Simulation summary

## amorphous W70Si13B17 (at.%)
DFT (r2SCAN) results
remark: a learned potential made the glass; not converged
thermopower at 300 K: -1.2 μV/K

## amorphous Ta50N30Si20
DFT (r2SCAN) results
remark: a learned potential made the glass; not converged
thermopower at 300 K: -3.3 μV/K